DFT results

Q: What does PET-OMat-S (machine-learned potential) give for tetragonal Np2Te5 (space group P42/nmc, no. 137)?
A: The elastic tensor component C44 is 16.76 GPa, the VRH Poisson's ratio is 0.306, the polycrystalline longitudinal elastic wave velocity v_l is 3.169 km/s, the S-wave velocity of the polycrystalline material is 1.675 km/s and the Debye temperature from elastic constants is 180.3 K.

Task: estimate the PET-OMat-S (machine-learned potential) result for tetragonal ordered Hf0.5Ti0.5Zr2Si2 (space group P4/m, no. 83).
Answer: elastic tensor component C44 106.8 GPa, VRH Poisson's ratio 0.242, polycrystalline longitudinal elastic wave velocity v_l 6.196 km/s, S-wave velocity of the polycrystalline material 3.617 km/s and Debye temperature from elastic constants 454.4 K